Computed values

GGA-PBEsol predicts that orthorhombic Sn2GeSiO8 (space group No. 65) (uniaxial [010] strain of +0.75%) (remark: doubtful: the differences between the cells may be largely numerical noise or rounding) has a conduction-band effective mass of 0.22 m₀.

r²SCAN predicts that tetragonal magnesium tantalum niobium oxide (MgTaNbO6) (space group No. 113) has a conduction-band effective mass of 1.87 m₀.

GGA-PBEsol predicts that rhombohedral lead niobium oxide (PbNb2O6) (space group No. 146) ((0001) in-plane biaxial strain of +1%) (remark: doubtful) has a conduction-band effective mass of 3.91 m₀.

GGA-PBE gives matlockite (PbFCl) (space group P4/nmm) (+1.5% biaxial strain in the (001) plane) a conduction-band effective mass of 0.46 m₀.

rev-vdW-DF2 gives monoclinic SnGeO3 (space group No. 12) ((001) in-plane biaxial strain of -0.75%) (remark: doubtful) a conduction-band effective mass of 0.42 m₀.

PW91 gives rhombohedral indium gallium oxide (InGaO3) (space group No. 161) ((11-20) in-plane biaxial strain of -1.5%) a conduction-band effective mass of 0.16 m₀.

GGA-PBE gives orthorhombic hafnium tungsten oxide (HfWO5) (space group No. 31) a conduction-band effective mass of 0.75 m₀.

vdW-DF-C09 gives orthorhombic magnesium hafnium oxide (Mg3Hf2O7) (space group No. 36) ((001) in-plane biaxial strain of +1.5%) a conduction-band effective mass of 0.40 m₀.

mBJ+SOC gives K2Sn2Se5 (space group C2/c) (at 4.5 GPa) a conduction-band effective mass of 0.48 m₀.

GGA-PBE gives trigonal gallium aluminum nitride (GaAlN2) (space group No. 156) ((0001) in-plane biaxial strain of -1.2%) a conduction-band effective mass of 0.24 m₀.

vdW-DF-cx predicts that tetragonal barium strontium titanium oxide (BaSrTi2O6) (space group No. 123) (+3% shear deformation between [110] and [001]) (remark: doubtful: the result may have an error that comes from the set-up or the analysis) has a conduction-band effective mass of 0.57 m₀.

GGA-PBE gives cubic AlLaO3 (space group No. 221) (uniaxial [110] strain of -1%) a conduction-band effective mass of 0.58 m₀.